Simulation summary

PET-OMat-S (machine-learned potential) predicts that Zn3SeTe2 in Cc has a formation energy from the elements of -0.5 eV atom⁻¹. HSE predicts that Sn3CdAt8 in Pm, monoclinic (remark: doubtful: it includes the strain energy of another functional's geometry) has a formation energy from the elements of -0.8 eV atom⁻¹. OFR2 gives Rh3CoY2B4C2 in C222, orthorhombic (remark: doubtful: it includes the strain energy of another functional's geometry) a formation energy from the elements of -0.6 eV atom⁻¹. PET-OMat-S (machine-learned potential) predicts that NiFe3 in Immm, orthorhombic has a formation energy from the elements of 0.0 eV atom⁻¹. GGA-PBEsol predicts that Zr2ZnIn in P4/mmm has a formation energy from the elements of -0.3 eV atom⁻¹. HSE gives TcCs3O4 in I-42m, tetragonal a formation energy from the elements of -1.6 eV atom⁻¹. HSE predicts that Ca2SrTe3 in Immm, orthorhombic has a formation energy from the elements of -1.9 eV atom⁻¹. PET-OMat-S (machine-learned potential) predicts that lead iodide in P3m1, trigonal (remark: doubtful: it includes the strain energy of another functional's geometry) has a formation energy from the elements of -0.8 eV atom⁻¹. When PbI2 (trigonal, P-3m1) is measured, the formation enthalpy is -175.5 kJ/mol (298 K).